First-principles data

Formula	Case	Theory	Remark	Result
low-density a-SiO2	one CO2 molecule, at the bottleneck of one simulation cell, within a ring of 9 Si and 9 O, centered 2.34 Å from the nearest atom of the unperturbed glass, shortest contact C···O 2.56 Å	r2SCAN on r2SCAN+rVV10 geometries	not checked against measurements; the glass is a bond-switching model	barrier to permeation (highest point of the easiest path through the glass, relative to the free gas) 0.65 eV; barrier to diffusion (highest point of the easiest path through the glass, relative to the lowest site) 0.82 eV
porous organosilicate glass (SiCOH) with two methyl groups to three Si (modelled as Si27C18O45H54)	one Kr atom, at one cell's bottleneck, centred 2.49 Å from the nearest atom of the undisturbed glass, closest contact Kr to H 2.95 Å	r2SCAN+rVV10	not checked against measurements; the glass is a bond-switching model	barrier to permeation (highest point of the easiest path through the glass, relative to the free gas) -0.12 eV; barrier to diffusion (highest point of the easiest path through the glass, relative to the lowest site) 0.10 eV; zero-point correction to the barrier to permeation 0.01 eV